[PET-OMAD-S (machine-learned potential)] Na3AuIn2 (Fd-3m), neutral Au-on-Na antisite, 24-atom cell, from the pure elements: defect formation enthalpy ΔHf = 0.3 eV
[HSEsol] Cl2HRb3, film with its surfaces parallel to the (11-20) planes, film thickness ~9 Å, {110}-oriented with respect to the parent cubic axes, K in place of the outermost Rb: ionization potential (IP) = 4.5 eV